[MACE-MPA-0 (machine-learned potential)] La3YO (Pm-3m): formation energy = -1.20 eV/atom
[BEEF-vdW] HgAlTeI (P3m1): volume = 44.0 Å³/atom
[HSE06] TiWCN (I4_1md): theoretical band gap = 0.00 eV
[r2SCAN+D4+SOC] Cd3HgSTe3 (P3m1), -1.5% uniaxial strain along [11-20]: theoretical band gap = 0.00 eV
[PBEsol] YInGa2N4 (I-4), -3.6% biaxial (001) strain at constant perpendicular cell length (remark: without LO-TO splitting): highest zone-center phonon frequency = 697 cm-1
[LDA] BaSrIn2 (P4/mmm): density of states within about 0.2 eV of the Fermi level = 0.564 states/eV per atom, mean Fermi velocity = 5.711 10⁵ m/s
[LDA] SrNiCl6 (R-3m): bulk modulus = 38 GPa
[HSE06] PbHgS2 (Pmc2_1): theoretical smallest direct gap = 2.126 eV
[r2SCAN+D3(BJ)] Rb2CdFCl3 (Immm): mean electronic relative permittivity = 2.597, long-wavelength refractive index (mean over directions) = 1.611
[r2SCAN] TiPtSi (F-43m), (001) in-plane biaxial strain of +1% (remark: without LO-TO splitting): highest zone-center phonon frequency = 302 cm-1
[SevenNet-0 (machine-learned potential)] Sr2CuO4 (I4/mmm): lowest optical phonon at the zone centre (negative if imaginary) = 105.8 cm⁻¹
[r2SCAN+D4] hexagonal InGaO3 (P63/mmc), -2.25% uniaxial strain along [11-20]: lowest optical phonon at the zone centre (negative if imaginary) = 85.21 cm⁻¹, mean electronic relative permittivity = 4.053, long-wavelength refractive index (mean over directions) = 2.013
[MN12-SX] trigonal BaSi2 (P-3m1): theoretical band gap = 0.00 eV; vs measured: BaSi2 (orthorhombic): band gap = 1.3 eV (polycrystal, resistivity vs temperature)
[optB88-vdW] TiCu4Al (Cmmm): formation energy = -0.20 eV/atom
[r2SCAN] BaMgGa2Al (I-4m2): density = 4.567 g/cm³, mean distance to the nearest neighbour = 2.857 Å, lattice constant a = 4.546 Å, lattice constant c = 11.54 Å, mean distance from the Mg site to its 4 nearest neighbours = 2.759 Å
[HSE06] Zr3Mo2 (R-3m): volume = 19.7 Å³/atom